compound, case, functional, perpendicular relaxation of the outermost molybdenum atoms away from the slab's central plane [Å]
B19 MoRh (101), terminated by Mo over Rh, r2SCAN meta-GGA, -0.27